DFT results

At the PET-MAD-S 1.6 (machine-learned potential) level, HfGe$_2$Si$_3$N$_8$ (Cm, monoclinic) shows a bulk modulus of 253 GPa.
At the DFT-r2SCAN level, a (100) slab of RuCuAl$_4$ (I422, tetragonal) (5.9 Å thick film) shows a DOS near E$_F$ (about ±0.2 eV) of 0.579 states/eV per atom.